DFT results

compound, space group, system, functional, remark, result
Ga5AlPAs5, P3m1, -, GGA-PBE, -, direction-averaged hole mass m_h (harmonic mean) 0.106 m₀; Hill shear modulus 41.49 GPa; Hill-averaged Young's modulus 102.5 GPa; elastic constant C11 125.4 GPa; elastic constant C12 40.54 GPa
Ga3Sc2AlPN5, No. 143, +3% biaxial strain parallel to (11-20), GGA-PBEsol, -, direction-averaged hole mass m_h (harmonic mean) 0.444 m₀; energy difference ΔE with respect to the unstrained lattice 18.57 meV atom⁻¹; average in-plane stress (σ_xx + σ_yy)/2 (tensile > 0) 7.389 GPa
CdZn3S4, No. 156, -1% biaxial strain parallel to (0001), PW91, -, direction-averaged hole mass m_h (harmonic mean) 0.487 m₀
W3MoSe8, No. 25, "(010) biaxial strain, ε_∥ = +4.5%, ε_⊥ = 0", GGA-PBE, -, direction-averaged hole mass m_h (harmonic mean) 0.731 m₀
Si2GeO6, C222, -, GGA-PBE, doubtful, direction-averaged hole mass m_h (harmonic mean) 3.025 m₀
In4BP5, Cm, -, LAK, -, direction-averaged hole mass m_h (harmonic mean) 0.218 m₀
CuIn2Se3Br, No. 1, -, GGA-PBE, -, direction-averaged hole mass m_h (harmonic mean) 0.590 m₀
Lu4Ag2LiCuS8, No. 8, -1.5% biaxial strain parallel to (001), PBEsol+D3(BJ), -, direction-averaged hole mass m_h (harmonic mean) 0.483 m₀